Calculations on ZrOsAs (Pnma) with r2SCAN yield a magnetic moment of 0.00 Bohr magnetons per atom.